Calculated properties

Task: estimate the DFT-PBEsol result for BaMgS2 [P4/mmm] (remark: doubtful: the cell and its end members may not have kept one structure).
Answer: formation energy referenced to the Fm-3m phases of MgS and BaS 344.2 meV/atom

Task: estimate the DFT-PBE result for cubic BaMg3S4 [Pm-3m] (remark: doubtful: the cell and its end members may not have kept one structure).
Answer: formation energy referenced to the Fm-3m phases of MgS and BaS 345.2 meV/atom